reaction Ru(chd)(CO)3* → Ru(CO)3* + chd* on Ru(0001) precovered with 1.3 chd per nm², 1.59 nm² cell, chd: 1,3-cyclohexadiene by r2SCAN+rVV10//rev-vdW-DF2 (remark: the same calculation in rev-vdW-DF2 missed its lab check on clean surfaces' barriers; the search may have missed a lower arrangement of the layer; the clean surface's value is doubtful) -> energy of the transition state less that on the clean surface, both relative to the gas -0.17 eV
reaction MoO* → Mo* + O* on Mo(110) precovered with 10.7 O per nm², 1.12 nm² cell by optB88-vdW//rev-vdW-DF2 (remark: the same calculation in rev-vdW-DF2 missed its lab check on clean surfaces' barriers; the layer has a lower arrangement that the search missed; the saddle has no imaginary mode on a rigid slab; the layer rearranges into a higher form than its reference, and a lower one may exist) -> energy of the transition state less that on the clean surface, both relative to the gas 1.80 eV